Computed values

Q: What does r2SCAN give for interstitial H near the interface of orthorhombic Hf0.5Zr0.5O2(100) on amorphous Al2O3 (6.4 Å into the orthorhombic Hf0.5Zr0.5O2 from interface 1, bonded to 1 O at charge +1, bonded to 1 Hf + 2 Zr at charge -1) (remark: one site in one model; shallow levels aren't counted)?
A: The stable charge q for E$_F$ at the VBM of orthorhombic Hf$_{0.5}$Zr$_{0.5}$O$_2$ is 1 e and the stable charge state with the Fermi level at the CBM of orthorhombic Hf$_{0.5}$Zr$_{0.5}$O$_2$ is -1 e.